Computed values

Formula & Symmetry & Functional & Result \\
\hline
ScBiOS$_2$ & Ima2, orthorhombic & HSE06 & theoretical direct band gap 2.200 eV; harmonic mean of the directional hole effective masses 1.701 m_0 \\
Cu2In4SbPTe4 & C222 & PBEsol & bulk modulus B$_0$ 51 GPa \\
Cu3Au-type VIr$_3$ & - & r2SCAN+SOC & DOS near E$_F$ (about ±0.2 eV) 0.503 states/eV per atom \\
GaSeI & C2/m, monoclinic & r2SCAN+D3(BJ) & lowest zone-center optical phonon frequency (negative if imaginary) 31.43 cm-1 \\